[PET-OMat-S (machine-learned potential)] HgSnSeTe (space group P3m1): volume = 35.9 Å³/atom